Computed values

## amorphous Zn50Ge30W20 oxide
r2SCAN+rVV10 results
remark: a learned potential made the glass
electronic dielectric constant: 3.61
static dielectric constant: 11.8

## glassy Hf-La-Al-O-N (cation ratio Hf:La:Al = 50:34:16, N/(N+O) = 0.21)
r2SCAN+rVV10 results
remark: a learned potential made the glass
electronic dielectric constant: 4.62
static dielectric constant: 22.5